Q: What does r2SCAN on HSE06 geometries give for Os on Sn's site in rutile SnO2 (P42/mnm) (charge +3, spin 1/2, about D2h symmetry, nucleus: Sn with 6 O at 2.03 to 2.23 Å, 3.8 Å from the atom with the most spin, mean of 4 alike) (remark: the isotropic part lacks core polarization)?
A: The isotropic ¹¹⁹Sn hyperfine coupling constant A_iso is -21.0 MHz and the anisotropic ¹¹⁹Sn hyperfine coupling constant b (A∥ = a + 2b) is -3.66 MHz.

Task: estimate the RPBE result for Se grain-boundary diffusion in fcc Ag along the Σ5 (210)[001] symmetric tilt boundary (remark: the same calculation in r2SCAN missed its lab check; may depend on the cell's width).
Answer: activation energy difference relative to bulk diffusion, along the easiest direction -0.35 eV and Q_gb,min − Q_bulk + E_seg -0.70 eV

Task: estimate the DD-r2SCAN result for Ga on Si's site next to Mg on Si's site in 4H-SiC (P63mc) (in its lowest form at each charge) (remark: the spin is unsure; not checked against measurements).
Answer: lowest of the three principal elastic dipole components, charge -1, Fermi level pinned to the VBM (positive = lattice dilation) 15.2 eV, middle principal elastic dipole moment at charge -1, Fermi level at VBM (sign convention: positive expands the crystal) 15.6 eV and largest principal elastic dipole component, q = -1, Fermi level referenced to and set at the VBM (positive sign for lattice dilation) 21.3 eV

Task: estimate the r2SCAN-D4//ωB97X-D3(BJ) result for the gas-phase dissociative ionization e⁻ + LaCl2(NHtBu) → LaCl(NHtBu)⁺ + Cl + 2 e⁻ (remark: not checked against measurements).
Answer: thermochemical threshold at 0 K 10.37 eV